Simulation summary

[transition-state theory on optB88-vdW//r2SCAN+rVV10] amorphous HfO2 with 6.7 OH per nm², reaction [CH3S]* + HfCl4 → Cl* + [CH3S]HfCl3 at a full inhibitor layer of methanethiol (bound by MeSH + OH* → CH3S* + H2O; 3.3 per nm²), less one molecule per cell,, 1.19 nm² cell, gas at 10 Pa (remark: not checked against measurements; in the adsorbed product the ligand only bridges to the surface; one patch of a glass that a learned potential made; with estimated vibrations): Arrhenius activation energy of desorption of the gaseous product (250 °C) = 1.55 eV, log10 of the rate constant of desorption of the gaseous product in s⁻¹ (250 °C) = 4.2